single Mo adatom on Si(100)-(2×1), with one OH and one H on each dimer, and every OH on the same side of the row, incl. any reaction with the surface by HSE06+D3(BJ)//r2SCAN+rVV10 (remark: the same calculation in r2SCAN+rVV10 missed its lab check; an atom lies within the surface; it reacts with the surface, and a lower structure may well be missing) → E<sub>b</sub> = E<sub>slab</sub> + E<sub>atom</sub> − E<sub>slab</sub>+atom 2.81 eV